DFT results

| formula | case | functional | remark | ⁶⁷Zn NQCC (C_Q) [MHz] |
|---|---|---|---|---|
| reduced-density amorphous InGaZnO₄ (ρ = 5.53 g cm⁻³) | Zn atom (bonded to 4 O; 3.51 Å from the defect) at an O vacancy (charge 0; the missing O was bonded to 2 In and 1 Zn; nearest metals In at 1.6 Å, In at 1.9 Å, Zn at 3.4 Å, Zn at 3.4 Å and Zn at 3.5 Å) | HSE06 on r2SCAN geometries | such values missed their lab check; a learned potential made the glass | -12.7 |